Calculated properties

Within LDA, tetragonal (P42/nmc) HfO2 with La on 6.25% of the cation sites, Si on 3.12% of the cation sites and compensating vacancies on 1.56% of the O sites (stress-free, one quasi-random Hf29La2SiO63 cell) (remark: not checked against measurements; the tetragonal cell is distorted, and is tetragonal only on average) is found to have a shortest edge of the pseudocubic cell of 5.050 Å, a middle edge of the pseudocubic cell of 5.071 Å and a longest edge of the pseudocubic cell of 5.093 Å.
V_O + N near the interface of a-HfO2 on a-InGaZn4O7 (0.6 Å into the amorphous InGaZn4O7 from interface 1) was studied in HSE06 (remark: one site in one model; a nearby site is lower; a lower state of another sort isn't counted; includes a wider rearrangement of the stack; a lower structure may be missing; not checked against measurements), where its binding energy (positive if bound) relative to a free N atom (Fermi level at the CBM of amorphous InGaZn4O7) equals 4.65 eV.